Simulation summary

r²SCAN gives an O atom (bonded to 3 In and 1 Zn; 3.13 Å from the defect) at an O vacancy (charge 0; the missing O was bonded to 2 In and 1 Zn; nearest metals In at 1.7 Å, In at 2.0 Å, Zn at 2.6 Å, Ga at 3.4 Å and Ga at 3.7 Å) in a-InGaZnO4 (remark: not checked against measurements; a learned potential made the glass; with the core hole its sign may differ) an O 1s binding energy shift in the initial-state approximation, relative to the O mean in the pristine film of 0.43 eV and an initial-state oxygen 1s core-electron binding energy minus that of the same atom without the defect of 0.03 eV.